DFT results

compound	system	theory	remark	outward kinetic energy left to the GaH once it has escaped (estimated after a recoil of 9.915 eV) [eV]	outward kinetic energy left to the GaH once it has escaped (estimated after a recoil of 10.46 eV) [eV]	outward kinetic energy left to the GaH once it has escaped (estimated after a recoil of 11.04 eV) [eV]
GaN(0001), with H on three in four of the top Ga atoms	recoil ejection of GaH from the surface, kick along the outward normal to the group GaH as a whole, which has 3 Ga-N bonds to the surface and whose Ga lies 1.55 Å below the highest atom, 1.05 nm² cell at 0 K	r2SCAN molecular dynamics	not checked against measurements	0.19	0.54	1.08